DFT results

Within r2SCAN meta-GGA, an additional B atom in a-Ru$_{50}$Ta$_{50}$ (in one cell, at the most stable site, with nearby atoms Ru 2.11, Ru 2.14, Ru 2.19, Ru 2.31, Ta 2.37, Ta 2.46, Ta 2.55, Ta 2.80 Å away) (remark: a learned potential made the glass) is found to have a Bader charge on B of -0.59 e, an approximate V̄_B per atom of 5.4 Å^3 and a maximum host-atom displacement (Ru atom) of 0.47 Å.

A B atom (bonded to 4 H, and to Si of the surface) of intact adsorbed BH3 on Si0.5Ge0.5(100)-(2×1), with one H on each dimer atom (coverage 0.82 per nm²) was studied in r²SCAN on r²SCAN+rVV10 geometries (remark: one random arrangement of the alloy), where its Bader charge on B in the ground state equals 1.70 e, its Bader charge on B in the core-hole state, including the charge of the hole equals -0.16 e and its increase in the adsorbate's Bader electron population with the core hole (an overestimate of the charge transfer) equals 0.29.